Simulation summary

amorphous In-Ga-Zn oxide (In:Ga:Zn = 2:1:2), O atom (bonded to 1 In, 1 Ga and 2 Zn at 1.95 to 2.16 Å), defect-free, quenched sample 4 | LAK on r2SCAN geometries (remark: such values missed their lab check; a learned potential made the glass; the sign means little, as η is near 1) | quadrupole coupling C_Q of ¹⁷O 1.63 MHz